formula & system & method & remark & result \\
\hline
H-transfer step from adsorbed CHCHCHCCCHO to the Ru(10-11) surface, CHCHCHCCCHO* → CHCHCHCCCO* + H* & - & r2SCAN+rVV10//rev-vdW-DF2 & the same calculation in rev-vdW-DF2 missed its lab check & activation barrier from the adsorbed reactant 1.08 eV \\
the reaction CHNH2* → CHNH* + H* on Mo/Si-terminated tetragonal MoSi2(110) & - & r2SCAN+rVV10//rev-vdW-DF2 & the same calculation in rev-vdW-DF2 missed its lab check & activation barrier from the adsorbed reactant 1.02 eV \\
Cl atom transfer from adsorbed SiBrCl$_2$ to the Si-terminated Mo$_3$Si(110) surface, leaving SiBrCl* & - & optB88-vdW//rev-vdW-DF2 & the same calculation in rev-vdW-DF2 missed its lab check & activation barrier from the adsorbed reactant 0.35 eV \\
H atom transfer from adsorbed CH$_3$N(CH$_3$)CH$_2$CHN(CH$_2$)CH$_3$ to the Si-terminated NiSi$_2$(111) surface, leaving CH$_3$N(CH$_3$)CH$_2$CHN(CH$_2$)CH$_2$* & - & rev-vdW-DF2 & this method missed its lab check; the barrier may be too low, as DFT didn't follow the whole path & activation barrier from the adsorbed reactant 0.85 eV \\
H-transfer step from adsorbed SiH$_2$Cl$_2$ to the Cu(111) surface, SiH$_2$Cl$_2$* → SiHCl$_2$* + H* & - & r2SCAN+rVV10//rev-vdW-DF2 & the same calculation in rev-vdW-DF2 missed its lab check & activation barrier from the adsorbed reactant 0.03 eV; energy of the transition state relative to the gas-phase reactant -0.83 eV \\
dissociation of adsorbed CHNH$_2$ into adsorbed CNH$_2$ and H on the Co/Si-terminated CoSi(100) surface & - & optB88-vdW//rev-vdW-DF2 & the same calculation in rev-vdW-DF2 missed its lab check & activation barrier from the adsorbed reactant 0.93 eV \\
dissociation of Mo(NH$_2$)I* into MoI* and NH$_2$* on Mo/N-terminated β-Mo$_2$N(001) & - & r2SCAN+rVV10//rev-vdW-DF2 & the same calculation in rev-vdW-DF2 missed its lab check; the program warned about an electronic state & activation barrier from the adsorbed reactant 1.16 eV \\
reaction cyclo[C(CF3)CHC(CF3)OSiO]* → SiOC(CF3)(CHC(CF3)(O))* on Rh(111) & - & r2SCAN+rVV10//rev-vdW-DF2 & the same calculation in rev-vdW-DF2 missed its lab check; the slab's lower magnetic state isn't used & activation barrier from the adsorbed reactant 0.18 eV \\
reaction Sc(acac)* → Sc(CH3C(O)CHC(CH2)O)* + H* on Sc/Si-terminated ScSi(010) (axes c < a < b) & acac: acetylacetonate & optB88-vdW//rev-vdW-DF2 & the same calculation in rev-vdW-DF2 missed its lab check; the program warned about an electronic state; the barrier may be too low, as DFT didn't follow the whole path & activation barrier from the adsorbed reactant 0.81 eV \\
H atom transfer from adsorbed Ta(CH$_3$)$_2$ to the Si-terminated TaSi$_2$(10-12) surface, leaving Ta(CH$_2$)(CH$_3$)* & - & r2SCAN+rVV10//rev-vdW-DF2 & the same calculation in rev-vdW-DF2 missed its lab check; the barrier may be too low, as DFT didn't follow the whole path & activation barrier from the adsorbed reactant 0.87 eV \\
the reaction SiHF3* → SiHF2* + F* on Si-terminated NbSi2(10-12) & - & rev-vdW-DF2 & this method missed its lab check & activation barrier from the adsorbed reactant 0.32 eV; energy of the transition state relative to the gas-phase reactant 0.08 eV \\
H loss from (CH$_3$)$_3$CNH* to give (CH$_3$)$_3$CN* and H* on the N-terminated (10-11) facet of epsilon-TaN & - & optB88-vdW//rev-vdW-DF2 & the same calculation in rev-vdW-DF2 missed its lab check & activation barrier from the adsorbed reactant 0.80 eV \\
the reaction CH3NH* → CH3N* + H* on Ru/Si-terminated CsCl-type RuSi(110) & - & RPBE//rev-vdW-DF2 & - & activation barrier from the adsorbed reactant 1.13 eV \\
the reaction NO* → N* + O* on Si-terminated Mo5Si3(110) & - & rev-vdW-DF2 & this method missed its lab check & activation barrier from the adsorbed reactant 0.33 eV \\
fragmentation of adsorbed Ta(CH$_3$O)$_2$ into Ta(CH$_3$O) and CH$_3$O adspecies on Al-terminated Al$_3$Ta(110) & - & optB88-vdW//rev-vdW-DF2 & the same calculation in rev-vdW-DF2 missed its lab check; the saddle has no imaginary mode on a rigid slab; an earlier saddle may be higher & activation barrier from the adsorbed reactant 0.61 eV \\
the reaction CH2NH* → CH2* + NH* on Ni/Si-terminated NiSi(010) (axes b < a < c) & - & RPBE//rev-vdW-DF2 & - & activation barrier from the adsorbed reactant 1.72 eV; energy of the transition state relative to the gas-phase reactant 0.01 eV \\
dissociation of adsorbed CH$_3$N(CH$_3$)CH$_2$CHN(CH)CH$_3$ into adsorbed CH$_3$N(CH$_3$)CH$_2$CHN(C)CH$_3$ and H on the Al/Co-terminated CoAl(110) surface & - & rev-vdW-DF2 & this method missed its lab check & activation barrier from the adsorbed reactant 0.43 eV \\
elementary step BHOC(CF$_3$)(CHC(CF$_3$)(O))* → BH* + hfac* over Ir(111) & hfac: hexafluoroacetylacetonate & r2SCAN+rVV10//rev-vdW-DF2 & the same calculation in rev-vdW-DF2 missed its lab check & activation barrier from the adsorbed reactant 0.89 eV \\
O-transfer step from adsorbed HCO to the Mo(321) surface, HCO* → CH* + O* & - & optB88-vdW//rev-vdW-DF2 & the same calculation in rev-vdW-DF2 missed its lab check & activation barrier from the adsorbed reactant 0.21 eV \\
F-transfer step from adsorbed WF$_4$ to the W(110) surface, WF$_4$* → WF$_3$* + F* & - & RPBE//rev-vdW-DF2 & - & activation barrier from the adsorbed reactant 0.73 eV; energy of the transition state relative to the gas-phase reactant -2.48 eV \\
the reaction Al(C2H5)3Br* → Al(C2H5)2Br* + C2H5* on Al/Sc-terminated Al3Sc(111) & - & rev-vdW-DF2 & this method missed its lab check; DFT didn't follow the whole path & activation barrier from the adsorbed reactant 0.32 eV \\
reaction Al(hfac)I* → AlI* + hfac* on Al-terminated θ-CuAl2(001) & hfac: hexafluoroacetylacetonate & optB88-vdW//rev-vdW-DF2 & the same calculation in rev-vdW-DF2 missed its lab check; the saddle has no imaginary mode on a rigid slab & activation barrier from the adsorbed reactant 0.77 eV \\
the reaction Hf(NH)Br2* → Hf(HBr)NBr* on Hf/N-terminated HfN(100) & - & rev-vdW-DF2 & this method missed its lab check; the program warned about an electronic state; probably too high; only an estimate, as no saddle converged & activation barrier from the adsorbed reactant 3.22 eV \\
dissociation of adsorbed SiH$_2$Cl into adsorbed SiH$_2$ and Cl on the Co/Si-terminated CoSi$_2$(110) surface & - & r2SCAN+rVV10//rev-vdW-DF2 & the same calculation in rev-vdW-DF2 missed its lab check & activation barrier from the adsorbed reactant 0.58 eV \\